Calculated properties

| compound | space group | case | method | remark | result | measured |
|---|---|---|---|---|---|---|
| Li3KF4 | P4mm | spin polarization neglected | r2SCAN+U | - | density 2.23 g/cm³ | - |
| RhLiK2H6 | P-3m1 | - | r2SCAN+rVV10 | - | net magnetic moment 0.0 μB per atom | - |
| H-lanthanum borate | - | temperature: 300 | Boltzmann equation in r2SCAN | - | mean lattice thermal conductivity in r2SCAN at 300 K 2.47 W/(m K) | - |
| calcite lutetium borate | R-3c | - | HSE06 | - | theoretical least direct gap 7.35 eV | - |
| Bi3SBr3 | C2/m | - | r2SCAN+rVV10 | - | net magnetic moment 0.0 μB per atom | - |
| Ni6Co6CeB6 | R-3m | - | PBEsol with Hubbard-I f levels | - | theoretical gap in the Hubbard-I limit, where it is zero or a 4f level sets it 0.0 eV | - |
| P2-sodium cobalt oxide | P63/mmc | temperature: 300 | Boltzmann equation in PET-MAD, on a structure that the potential relaxed and DFT didn't | - | share of the lattice thermal conductivity that is tunnelling between modes at 300 K by the Boltzmann equation in a learned potential 1 %; share of the heat-carrying phonons' scattering that is by four-phonon collisions at 300 K by the Boltzmann equation in a learned potential 9 %; free path beyond which half of the heat is carried at 300 K by the Boltzmann equation in a learned potential 43.8 nm | - |
| Y2Te5O13 | P-1 | - | r2SCAN+rVV10 | - | theoretical band gap 3.4 eV | - |
| Hf2Ni2AlSb | R3m | - | r2SCAN | - | density 9.66 g/cm³; cohesive energy 5.40 eV/atom | - |
| GaCaBr | P-3m1 | - | r2SCAN+rVV10 | - | net magnetic moment 0.0 μB per atom | - |
| LiTi2N3 | Immm | - | r2SCAN, of the electrons alone, at long wavelengths | - | refractive index 3.637; birefringence 0.511 | - |
| Au2CaBa | Pmmn | - | PBEsol | - | phonon-limited resistivity at 300 K along the best direction 16.20 μΩ cm; ratio of the highest to the lowest resistivity by direction 3.33; phonon-limited resistivity at 77 K by Ziman's formula 5.19 μΩ cm; rise of the phonon-limited resistivity with temperature at 300 K 0.34 % per K; Drude lifetime of the electrons at 300 K 15.3 fs; plasma energy in PBEsol 3.69 eV | - |
| Zn2PtTe2I4 | P-3m1 | - | r2SCAN | - | mean electron effective mass 0.44 electron masses | - |
| Ni2LaB2N | I4/mmm | - | r2SCAN | - | net magnetic moment 0.0 μB per atom | - |
| Tc4ZrHf | F-43m | - | PBEsol | - | net magnetic moment 0.0 μB per atom | - |
| ZnMgO2 | Pmc21 | - | r2SCAN | - | mean electron effective mass 0.31 electron masses | - |
| Hf2TlN3 | P-3m1 | - | r2SCAN+rVV10 | - | volume 14 Å³ per atom | - |
| magnesium hydride | I41/amd | - | r2SCAN | - | formation energy -0.2 eV per atom | MgH2 (P42/mnm): formation enthalpy -75 kJ/mol, or -0.259 eV/atom (298 K) |
| AlRh6Mg4P6 | Im-3m | - | a learned potential, quasi-harmonic to first order, on a structure that the potential relaxed and DFT didn't | - | mean linear thermal expansion at 300 K by a learned potential 9.6 10⁻⁶/K; mean linear thermal expansion from 300 to 1000 K by a learned potential 10.4 10⁻⁶/K; mean Grüneisen parameter at 300 K by a learned potential 1.67; thermal pressure coefficient at 300 K by a learned potential 4.26 MPa/K; thermal expansion along a at 300 K by a learned potential 9.6 10⁻⁶/K; thermal expansion along b at 300 K by a learned potential 9.6 10⁻⁶/K | - |
| LiSrAs | P-6m2 | - | r2SCAN | without LO-TO splitting | highest zone-center phonon frequency 401 cm⁻¹ | - |
| Cu2Sr3O6 | I4/mmm | - | r2SCAN | - | net magnetic moment 0.0 μB per atom | - |
| yttrium monocarbide | C2/m | - | r2SCAN | - | net magnetic moment 0.0 μB per atom | - |
| NaCN | Imm2 | - | HSE06 | - | theoretical band gap 7.1 eV | - |
| LiNaTe | P4/nmm | - | r2SCAN+rVV10 | - | shear modulus 16.5 GPa; Young's modulus 40.8 GPa | - |